Calculated properties

Task: estimate the r2SCAN result for Cu3Sn4 (No. 166).
Answer: NN Cu–Cu separation 2.50 Å and closest Cu–Sn contact distance 2.67 Å

Task: estimate the HSE06 result for Fr2MnTe2 (Ibam).
Answer: theoretical smallest direct band-gap energy Eg,dir 2.90 eV and theoretical fundamental gap including spin–orbit effects 2.58 eV

Q: What does HSE06 give for AgInTeSe (R3m)?
A: The theoretical band gap is 0.0 eV.

Q: What does r2SCAN give for WPd2Cu (No. 123)?
A: The maximum ρλ over the transport axes is 11.1 ×10⁻¹⁶ Ω m².

Q: What does r2SCAN give for BaSn2 (No. 194)?
A: The imaginary part of the interband dielectric function at 3 eV is 18 and the imaginary part of the interband dielectric function at 5 eV is 6.4.

Task: estimate the r2SCAN result for BaNiCrS3 (No. 63).
Answer: E_form -1.3 eV per atom

Q: What does r²SCAN+rVV10 give for BaPdBi2 (No. 65)?
A: The mean imaginary part of the interband dielectric function from 800 to 2500 nm is 31.

Q: What does r2SCAN give for La2MnPt4Si3 (No. 115)?
A: The n(Pt 5d) per atom summed over filled states is 8.9, the DOS-weighted average of E − EF over occupied Pt 5d states is -4.12 eV, the n(Si 3p) per atom summed over filled states is 2.9 and the DOS-weighted average of E − EF over occupied Si 3p states is -3.82 eV.

Task: estimate the r²SCAN+U result for Zn3Ni5Fe16O32 (P1).
Answer: closest Fe–O contact distance 1.86 Å, closest Zn–O contact distance 1.93 Å and closest Ni–O contact distance 2.01 Å

Q: What does r2SCAN give for YbNiGa4 (No. 63)?
A: The average Yb Bader charge is 1.36 e, the average Ni Bader charge is -0.73 e and the average Ga Bader charge is -0.16 e.

Task: estimate the r2SCAN result for BaLa2Ni9 (R-3m).
Answer: Ba 5d projected DOS at the Fermi level (states/eV per Ba atom) 0.27, La 5d projected DOS at the Fermi level (states/eV per La atom) 0.29, La 4f projected DOS at the Fermi level (states/eV per La atom) 0.031 and Ni 3d projected DOS at the Fermi level (states/eV per Ni atom) 0.59

Q: What does r²SCAN with spin–orbit coupling give for SrPbGeS4 (P21/m)?
A: The SOC-induced valence-band spin splitting is 0.00 meV, the spin-splitting coefficient αVB is 0.00 eV Å, the spin splitting of the conduction band is 0.00 meV and the spin-splitting strength α in the conduction band is 0.00 eV Å.

Q: What does r²SCAN+rVV10 give for RbK2MgCl5 (No. 71)?
A: The electron effective mass along [100] is 0.44 m0, the effective mass of electrons along the crystallographic c axis is 0.44 m0 and the electron effective mass along [010] is 0.50 m0.

Task: estimate the r2SCAN result for TiPd3 (P63/mmc).
Answer: magnitude of e²qQ/h at the Pd site 100 MHz and maximum palladium nuclear quadrupole resonance (NQR) frequency 30.1 MHz

Task: estimate the r²SCAN+U result for Bi2V3(PO4)6 (No. 1).
Answer: average Bi Bader charge 2.13 e, average V Bader charge 2.31 e, average P Bader charge 3.89 e and average O Bader charge -1.44 e

Q: What does r²SCAN+rVV10 give for Tl2PmDyS4 (No. 10)?
A: The me* (DOS) is 1.9 m0, the conduction band effective density of states Nc at 300 K is 6.4e+19 cm⁻³, the energy separation between the two lowest conduction bands is 0.02 eV, the hole effective mass mh* is 0.36 m0, the hole DOS effective mass is 0.38 m0 and the Nv at 300 K is 6e+18 cm⁻³.

Q: What does r2SCAN give for AlZr6N4 (No. 63)?
A: The stiffness coefficient c44 is 101 GPa, the stiffness coefficient c55 is 127 GPa and the stiffness coefficient c66 is 152 GPa.

Task: estimate the r²SCAN+U+rVV10 result for Cs3Cu2NpCl9 (P-3m1).
Answer: magnetic moment per atom 0.0 μB per atom

Q: What does r2SCAN give for Sr2Pt3AuGa4 (P-4m2)?
A: The electric field gradient Vzz at Sr is 1.41 ×10²¹ V/m², the electric field gradient asymmetry η at the strontium nucleus is 0.39, the magnitude of e²qQ/h at the Sr site is 10.4 MHz and the maximum strontium nuclear quadrupole resonance (NQR) frequency is 1.71 MHz.

Task: estimate the r²SCAN+rVV10 result for Ag3SiSe4 (No. 121).
Answer: optical dielectric constant (real part, 633 nm) 4.0 and Im(ε) at 633 nm 0.88

Task: estimate the r²SCAN+rVV10 result for KAmSiSe4 (P21).
Answer: n(Se 4p) per atom summed over filled states 4.6 and VBM-referenced center of mass of the occupied Se 4p partial DOS -2.19 eV

Q: What does HSE06 give for SrVTeO6 (No. 163)?
A: The theoretical smallest direct band-gap energy Eg,dir is 3.06 eV and the theoretical fundamental gap including spin–orbit effects is 3.05 eV.

Task: estimate the r2SCAN result for MnPt6Ag (P4/mmm).
Answer: n(Mn 3d) per atom summed over filled states 5.5, DOS-weighted average of E − EF over occupied Mn 3d states -2.93 eV, n(Pt 5d) per atom summed over filled states 9.0, DOS-weighted average of E − EF over occupied Pt 5d states -3.27 eV, n(Ag 4d) per atom summed over filled states 9.8 and DOS-weighted average of E − EF over occupied Ag 4d states -4.52 eV

Q: What does HSE06 give for BaTc2O8 (No. 12)?
A: The theoretical band gap is 4.6 eV.

Task: estimate the r2SCAN result for CaFe2O4-type BaDy2O4.
Answer: electric field gradient Vzz at Ba -10.1 ×10²¹ V/m², electric field gradient asymmetry η at the barium nucleus 0.32, magnitude of e²qQ/h at the Ba site 57.4 MHz and maximum barium nuclear quadrupole resonance (NQR) frequency 29.2 MHz

Task: estimate the r²SCAN+U shifted to the HSE06 gap result for LiNiIrO4 (Imma).
Answer: static refractive index n(0) 2.97, electronic contribution to the dielectric constant 8.80, index of refraction n for 589 nm light 2.14, Δn (long-wavelength limit) 1.027, 589 nm birefringence 0.686 and threshold energy for direct absorption of 1 per micrometer 0.78 eV

Task: estimate the r²SCAN+rVV10 result for Rb3Tb3TeS8 (R-3m).
Answer: me* 0.51 m0

Task: estimate the r²SCAN+U result for Fr2LiCeI6 (No. 225).
Answer: n(Ce 5d) per atom summed over filled states 1.8, n(Ce 4f) per atom summed over filled states 1.2, VBM-referenced center of mass of the occupied Ce 4f partial DOS -0.10 eV, n(I 5p) per atom summed over filled states 5.5 and VBM-referenced center of mass of the occupied I 5p partial DOS -1.55 eV

Q: What does r2SCAN give for Ca4RhSn8 (Pmm2)?
A: The unscreened plasma frequency is 3.67 eV, the √⟨v_F²⟩ is 5.30 ×10⁵ m/s, the ρ0 × λ is 21.0 ×10⁻¹⁶ Ω m², the minimum plasma energy ħω_p is 2.06 eV, the largest intraband plasma frequency is 4.55 eV and the ρλ product along the best axis is 13.9 ×10⁻¹⁶ Ω m².

Task: estimate the r2SCAN result for BiGeF5 (No. 1).
Answer: bulk modulus B 13 GPa

Q: What does r2SCAN give for PaRhSbH (No. 156)?
A: The E_form is -0.7 eV per atom.

Q: What does r²SCAN with spin–orbit coupling give for C32H26N2 (No. 2)?
A: The SOC-induced valence-band spin splitting is 0.00 meV, the spin-splitting coefficient αVB is 0.00 eV Å, the spin splitting of the conduction band is 0.00 meV and the spin-splitting strength α in the conduction band is 0.00 eV Å.